Simulation summary

- Ba<sub>3</sub>MgAl<sub>8</sub> (Pmm2): r2SCAN volumetric mass density 3.49 g/cc, ΔE vs. competing phases 59 meV atom⁻¹, E<sub>coh</sub> 3.26 eV atom⁻¹, electronic DOS g(E<sub>F</sub>) 0.39 per eV per atom
- Bi<sub>5</sub>SbO<sub>8</sub>(PO<sub>4</sub>)<sub>2</sub> (P2): r2SCAN+rVV10 volumetric mass density 7.93 g/cc, ΔE vs. competing phases 91 meV atom⁻¹, E<sub>coh</sub> 4.52 eV atom⁻¹
- PtBe<sub>5</sub> (F-43m): r2SCAN+rVV10 volumetric mass density 7.56 g/cc, ΔE vs. competing phases -148 meV atom⁻¹, E<sub>coh</sub> 4.73 eV atom⁻¹
- Sc2CBr2 (R-3m): r2SCAN+rVV10 volumetric mass density 4.37 g/cc, ΔE vs. competing phases -55 meV atom⁻¹, E<sub>coh</sub> 5.33 eV atom⁻¹